Computed values

We ran HISS on V_O–2F complex near the interface of m-HfO$_2$(001) on a-SiO$_2$ (distance from interface 1 into the amorphous SiO$_2$: 0.6 Å) (remark: one site in one model; a metastable level in HSE06; the same calculation in HSE06 missed its lab check) and found that its +1/0 transition energy with respect to the valence-band top of monoclinic HfO$_2$ is 1.26 eV, its 0/-1 transition energy with respect to the valence-band top of monoclinic HfO$_2$ is 6.40 eV and its -1/-2 transition energy with respect to the valence-band top of monoclinic HfO$_2$ is 5.70 eV.